First-principles data

Calculations on PdCd2 (P-3m1) with M06-SX yield a density of states within about 0.2 eV of the Fermi energy of 0.250 states/eV per atom and an average vF of 12.36 10⁵ m/s.

With vdW-DF-cx, we obtain for Zr2Hf3Ir (R-3m) a density of states within about 0.2 eV of the Fermi energy of 0.980 states/eV per atom.

Calculations on Tl2O2ClI (Pmm2) (+3.6% biaxial strain in the (001) plane, other dimensions held) with PBEsol+D3 yield a density of states within about 0.2 eV of the Fermi energy of 0.133 states/eV per atom.

Calculations on Sc3Co2Ga (P4/mmm) (-3.6% uniaxial strain along [001], other dimensions held) with DFT-PBEsol yield a density of states within about 0.2 eV of the Fermi energy of 0.508 states/eV per atom, a near-EF spin polarization of 18.35 %, a maximum local spin moment of 0.489 μB and an axial stress under uniaxial loading (tensile positive) of -5.848 GPa.

With SCAN, we obtain for CoNi2Si6 (P-3m1) a density of states within about 0.2 eV of the Fermi energy of 0.144 states/eV per atom.

Calculations on YScAg2 (P4/mmm) with HSEsol yield a density of states within about 0.2 eV of the Fermi energy of 0.553 states/eV per atom and an average vF of 5.767 10⁵ m/s.

With AM05, we obtain for Y2Rh3Al (R-3m) a density of states within about 0.2 eV of the Fermi energy of 0.442 states/eV per atom.

With DFT-PBEsol, we obtain for La3As2Bi (P-3m1) a density of states within about 0.2 eV of the Fermi energy of 0.232 states/eV per atom.

Calculations on SrZn2AlGe (I4mm) with DFT-PBEsol yield a density of states within about 0.2 eV of the Fermi energy of 0.232 states/eV per atom, an isotropic shear modulus μ (Hill approximation) of 44.02 GPa, an E_VRH of 106.7 GPa, a single-crystal elastic constant C11 of 112.6 GPa, a single-crystal elastic constant C12 of 26.70 GPa and a single-crystal elastic constant C13 of 38.71 GPa.

With LDA (VWN), we obtain for Ti2TaGe (Fm-3m) (on the lattice of Ti2TaSn) a density of states within about 0.2 eV of the Fermi energy of 0.815 states/eV per atom and an average vF of 3.071 10⁵ m/s.

With HSE12+SOC, we obtain for LaRuCoAs2 (I-4m2) (on the lattice of SrRuCoAs2) a density of states within about 0.2 eV of the Fermi energy of 0.270 states/eV per atom.

Calculations on CdAu2Al (Cm) with r2SCAN+SOC yield a density of states within about 0.2 eV of the Fermi energy of 0.238 states/eV per atom and an average vF of 10.62 10⁵ m/s.